DFT results

Q: What does TM give for Ba6SnS8 (Fm-3m)?
A: The hole conductivity effective mass (directional harmonic mean) is 0.878 mₑ.

Q: What does PBEsol give for Pb3Zr2SnO9 (P3m1)?
A: The hole conductivity effective mass (directional harmonic mean) is 0.924 mₑ, the G_VRH is 53.97 GPa, the E_Hill is 142.6 GPa, the single-crystal elastic constant C11 is 237.6 GPa and the single-crystal elastic constant C12 is 101.4 GPa.

Task: estimate the PBEsol result for SrCaHf2N4 (P4mm).
Answer: hole conductivity effective mass (directional harmonic mean) 0.552 mₑ

Q: What does PBEsol give for Lu2S2Te (No. 71)?
A: The hole conductivity effective mass (directional harmonic mean) is 0.292 mₑ, the G_VRH is 28.15 GPa, the E_Hill is 71.34 GPa, the Poisson's ratio from the Hill-averaged bulk and shear moduli is 0.267 and the aggregate compressional wave velocity V_P is 3.659 km/s.